Calculated properties

According to r²SCAN, the (01-12) surface plane of Ti4CoBe3 [R-3m] has a work function of 3.88 eV.

At the r²SCAN level, the (2-1-11) surface plane of AgTi3Se6 [P-31m] shows a work function of 5.28 eV.

At the r²SCAN level, the (001) surface plane of V3AuC2 [P2/m] shows a work function of 4.53 eV.

At the r²SCAN level, the (110) surface plane of LaThCN [P4/nmm] shows a work function of 2.41 eV.

At the r2SCAN+rVV10 level, the (001) surface of Sr2BeSb2 [Pmmn] shows a work function of 3.57 eV.

At the r2SCAN+rVV10 level, the (0001) surface plane of Sc5N4 [R-3m] shows a work function of 4.81 eV.

At the r²SCAN level, the (001) surface plane of Ba2HfRuSiO3 [P4/nmm] shows a work function of 2.32 eV.

At the r²SCAN level, the (2-1-12) surface plane of K2Sc6Se9 [P-31m] shows a work function of 3.33 eV.